Simulation summary

* perovskite-phase SrHfO₃ with Zn occupying 1 of the Hf sites and La occupying 2 of the Sr sites in 8 formula units, stress-free P1 cell, most stable ordering found, pseudocubic frame with a ≤ b ≤ c: PBEsol on r2SCAN+rVV10 geometries (remark: not checked against measurements) mean Hf Born charge Z* parallel to a 5.54 e, average Born dynamical charge of Hf along b 5.53 e, mean hafnium Born dynamical charge along c 5.57 e, mean Zn Born charge Z* parallel to a 2.64 e, average Born dynamical charge of Zn along b 2.61 e, mean zinc Born dynamical charge along c 2.52 e